Q: What does SCAN give for a 2D sheet of BiSbTe3?
A: The EA is 4.54 eV.

Q: What does r2SCAN give for a (11-20) slab of MoSi3C4 (space group P3m1, No. 156) (6.2 Å thick film)?
A: The EA is 4.50 eV.

Task: estimate the PBEsol result for a 2D sheet of Sn2Ge6S3Se5.
Answer: EA 3.79 eV

Task: estimate the LDA result for a 2D sheet of W2Te3S (space group Cm, No. 8) (2 monolayers) (remark: doubtful).
Answer: EA 4.04 eV